Calculated properties

Task: estimate the DFT (PBEsol) result for the Mo4N3H (10-11) surface in P63/mmc.
Answer: surface energy 2.47 J/m2

Q: What does DFT (r2SCAN) give for the SnIr2Sb4Te (110) surface in Pnnm (remark: may be polar)?
A: The surface energy is 1.06 J/m2.

Q: What does DFT (r2SCAN) give for the (211) surface of RuOsSi4 in Cmce?
A: The surface energy is 2.01 J/m2.

Task: estimate the r²SCAN+rVV10 result for the ordered ReSe0.5S1.5 (110) surface in Imm2.
Answer: surface energy 0.92 J/m2

Task: estimate the DFT (r2SCAN) result for the (0001) surface of Ge4Te5 in P-3m1.
Answer: surface energy 0.05 J/m2

Q: What does r²SCAN+rVV10 give for the Al2BiSe4 (210) surface in P4/nnc?
A: The surface energy is 0.43 J/m2.

Task: estimate the r²SCAN+U result for the Cu2La4O9 (110) surface in Pbcn.
Answer: surface energy 1.10 J/m2

Q: What does DFT (r2SCAN) give for the ScBiTeO6 (10-12) surface in P-31c?
A: The surface energy is 0.81 J/m2.

Task: estimate the DFT (r2SCAN) result for the GaLuCs2O4 (130) surface in Cc.
Answer: surface energy 0.56 J/m2

Q: What does DFT (r2SCAN) give for the Sc5As4S (010) surface in Immm?
A: The surface energy is 0.70 J/m2.

Task: estimate the DFT (r2SCAN) result for the Sc3Se4 (201) surface in C2/m.
Answer: surface energy 0.50 J/m2

Q: What does DFT (r2SCAN) give for the Al2Ga4O9 (0001) surface in P-3c1?
A: The surface energy is 1.20 J/m2.